DFT results

With HSE06 ΔSCF on r2SCAN geometries, we obtain for an O atom (neighbours Ga at 1.82 Å (which has 5 O), Ga at 1.82 Å (4 O), Zn at 1.98 Å (4 O); 2.67 Å from the defect) at interstitial H (charge -1; as H on metal; nearest metals Ga at 1.5 Å, Zn at 2.4 Å, Ga at 2.5 Å, Ga at 2.9 Å and Ga at 3.3 Å) in amorphous gallium zinc oxide with an atomic Ga:Zn ratio of 2:1 (remark: not checked against measurements; a learned potential made the glass; usually not the lowest form at this charge; without the cell's charged background, about 0.2 eV higher per unit of positive charge) an O 1s binding energy relative to the average for oxygen in the defect-free film of -0.20 eV.